Calculated properties

2×1 reconstruction of the clean Si(001) surface, reaction Si4H10(g) → Si2H5* + Si2H5* (dissociative adsorption; the two halves go to facing atoms of two dimer rows) at whichever two nearby dimer atoms give the lowest path (bare Si and bare Si), periodic surface cell, 2.36 nm² / r2SCAN+rVV10 / zero-point energy correction to the activation energy from the adsorbed state 0.01 eV / ZPE correction to the transition state energy, referenced to the separated reactants -0.01 eV / ΔZPE_ads before reaction -0.03 eV
SiO2(101) surface (α-cristobalite) bearing 4.9 OH/nm² as single silanols, reaction O-Hf(NEtMe)(OH)2* + H2O → O-Hf(OH)3* + HNEtMe (co-reactant's ligand exchange; following O-H* + Hf(NEtMe)4 → O-Hf(NEtMe)3* + HNEtMe and then O-Hf(NEtMe)3* + H2O → O-Hf(NEtMe)2(OH)* + HNEtMe and then O-Hf(NEtMe)2(OH)* + H2O → O-Hf(NEtMe)(OH)2* + HNEtMe; the grafted Hf is bonded to one O and one OH of the surface), periodic surface cell, 1.63 nm² / r2SCAN+rVV10 / zero-point energy correction to the activation energy from the adsorbed state -0.08 eV / ZPE correction to the transition state energy, referenced to the separated reactants 0.01 eV / ΔZPE_ads before reaction 0.10 eV / ZPE contribution to the overall reaction energy, with reactants and products both at infinite separation 0.07 eV